Within DFT-r2SCAN, a scandium–nitrogen defect pair (Sc_{Hf}–N_{O}) in monoclinic hafnium oxide is found to have a pair binding energy (N_{O}²⁺ + Sc_{Hf}¹⁻ → (N_{O}-Sc_{Hf})¹⁺, positive means attraction) of 0.83 eV and a pair binding energy (N_{O}¹⁻ + Sc_{Hf}¹⁻ → (N_{O}-Sc_{Hf})²⁻, positive means attraction) of -0.37 eV.
A zirconium–lithium defect pair (Zr_{Ga}–Li_{Ga}) in monoclinic gallium oxide was studied in PBE0, where its pair binding energy (Li_{Ga}¹⁺ + Zr_{Ga}¹⁺ → (Li_{Ga}-Zr_{Ga})²⁺, positive means attraction) equals -0.17 eV, its pair binding energy (Li_{Ga}⁰ + Zr_{Ga}¹⁺ → (Li_{Ga}-Zr_{Ga})¹⁺, positive means attraction) equals 0.21 eV, its pair binding energy (Li_{Ga}¹⁻ + Zr_{Ga}¹⁺ → (Li_{Ga}-Zr_{Ga})⁰, positive means attraction) equals 0.77 eV and its pair binding energy (Li_{Ga}²⁻ + Zr_{Ga}¹⁺ → (Li_{Ga}-Zr_{Ga})¹⁻, positive means attraction) equals 1.19 eV.
A tin–nitrogen defect pair (Sn_{Zn}–N_{O}) in ZnO (zinc oxide) was studied in DFT-HSE06 (remark: the host may rearrange around N_O(+3)), where its pair binding energy (Fermi level at the valence band maximum, positive means attraction) equals -0.93 eV.
A zirconium–fluorine defect pair (Zr_{Si}–F_{O}) in alpha-quartz silica [P3221, #154] was studied in DFT-r2SCAN, where its pair binding energy (F_{O}¹⁺ + Zr_{Si}⁰ → (F_{O}-Zr_{Si})¹⁺, positive means attraction) equals 1.10 eV and its pair binding energy (F_{O}¹⁻ + Zr_{Si}⁰ → (F_{O}-Zr_{Si})¹⁻, positive means attraction) equals 0.94 eV.
Within DFT-HSE06, Sn on Si's site next to interstitial Cu in diamond cubic Si [Fd-3m] is found to have a pair binding energy (Fermi level at the valence band maximum, positive means attraction) of 0.06 eV, a pair binding energy (Fermi level in the middle of the gap, positive means attraction) of 0.06 eV, a pair binding energy (Fermi level at the conduction band minimum, positive means attraction) of 0.03 eV and a pair binding energy (neutral defects, positive means attraction) of 0.03 eV.
A silicon–sulfur defect pair (Si_{B}–S_{N}) in cubic boron nitride was studied in DFT-HSE06, where its pair binding energy (Fermi level at the valence band maximum, positive means attraction) equals -2.12 eV, its pair binding energy (Fermi level in the middle of the gap, positive means attraction) equals -2.12 eV, its pair binding energy (Fermi level at the conduction band minimum, positive means attraction) equals 0.44 eV and its pair binding energy (neutral defects, positive means attraction) equals 0.53 eV.
A vacancy of Mg next to a vacancy of Mg in MgO [Fm-3m] was studied in DFT-HSE06 (remark: v_Mg–v_Mg(0) can rearrange into a lower defect; the host may rearrange around v_Mg–v_Mg(0)), where its pair binding energy (V_{Mg}⁰ + V_{Mg}⁰ → (V_{Mg}-V_{Mg})⁰, positive means attraction) equals 1.21 eV.
A chlorine–calcium defect pair (Cl_{O}–Ca_{Zr}) in monoclinic zirconia [P21/c, #14] was studied in DFT-HSE06 (remark: the host may rearrange around Ca_Zr–Cl_O(+2); a lower state of Ca_Zr–Cl_O(+2) may be missing; the host may rearrange around Ca_Zr(0)), where its pair binding energy (Ca_{Zr}⁰ + Cl_{O}²⁺ → (Ca_{Zr}-Cl_{O})²⁺, positive means attraction) equals 1.09 eV.
A vacancy–silicon defect pair (V_{Ga}–Si_{As}) in GaAs (gallium arsenide) was studied in DFT-HSE06 (remark: Si_As–v_Ga can rearrange into a lower defect; v_Ga can rearrange into a lower defect), where its pair binding energy (Fermi level in the middle of the gap, positive means attraction) equals 0.15 eV and its pair binding energy (Fermi level at the conduction band minimum, positive means attraction) equals -0.96 eV.
A vacancy–nitrogen defect pair (V_{Se}–N_{Se}) in 2H-tungsten diselenide was studied in DFT-r2SCAN, where its pair binding energy (N_{Se}⁰ + V_{Se}⁰ → (N_{Se}-V_{Se})⁰, positive means attraction) equals 0.56 eV and its pair binding energy (N_{Se}¹⁻ + V_{Se}⁰ → (N_{Se}-V_{Se})¹⁻, positive means attraction) equals 0.05 eV.
Within DFT-HSE06, a vacancy–arsenic defect pair (V_{Si}–As_{Si}) in zinc-blende SiGe (an ordered alloy) (remark: As_Si–v_Si(-2) can rearrange into a lower defect) is found to have a pair binding energy (As_{Si}¹⁺ + V_{Si}³⁻ → (As_{Si}-V_{Si})²⁻, positive means attraction) of 1.06 eV.
A zirconium–titanium defect pair (Zr_{Al}–Ti_{Al}) in AlN (aluminum nitride) was studied in PBE0, where its pair binding energy (Ti_{Al}¹⁺ + Zr_{Al}¹⁺ → (Ti_{Al}-Zr_{Al})²⁺, positive means attraction) equals -0.51 eV, its pair binding energy (Ti_{Al}⁰ + Zr_{Al}¹⁺ → (Ti_{Al}-Zr_{Al})¹⁺, positive means attraction) equals 0.24 eV, its pair binding energy (Ti_{Al}⁰ + Zr_{Al}⁰ → (Ti_{Al}-Zr_{Al})⁰, positive means attraction) equals 0.74 eV, its pair binding energy (Ti_{Al}¹⁻ + Zr_{Al}⁰ → (Ti_{Al}-Zr_{Al})¹⁻, positive means attraction) equals 0.96 eV and its pair binding energy (Ti_{Al}¹⁻ + Zr_{Al}¹⁻ → (Ti_{Al}-Zr_{Al})²⁻, positive means attraction) equals 0.70 eV.